DFT results

Formula & Symmetry & Case & Method & Ionization energy [eV] \\
\hline
SrCa$_2$F$_6$ & I4/mmm & (100) facet, 5.9-Å-thick slab & PBEsol & 6.39 \\